Calculated properties

| formula | symmetry | case | method | remark | result |
|---|---|---|---|---|---|
| ScPt₂Ga | Cmcm, #63 | - | r2SCAN meta-GGA | - | formation enthalpy -1.11 eV/atom |
| Mn2FeMoO6 | R3 | - | HSE06 hybrid DFT | doubtful: it includes the strain energy of another functional's geometry | formation enthalpy -1.75 eV/atom |
| MnFeCo₂Si₂ | Pmc2₁, #26 | - | DFT (PBEsol) | - | formation enthalpy -0.47 eV/atom |
| GeSi₅ | P2/c, #13 | +1% biaxial strain in the (001) plane | DFT-LDA | - | calculated lowest direct band-gap energy E_dir 0.379 eV |
| Cu₃TeF₈ | C222, #21 | on the lattice of Ag3TeF8 | r2SCAN-L | - | net magnetization 0.08 μB/atom |
| TiGa₂F₈ | C2/m, #12 | - | HSE12s | - | calculated electronic band gap 3.50 eV |
| CH4N2O | P21212 | at 0.5 GPa | r2SCAN+D3(BJ) | - | atomic volume 7.8 Å3/atom |
| Nb₆WFe | Amm2, #38 | - | HSE06 hybrid DFT | - | calculated electronic band gap 0.00 eV |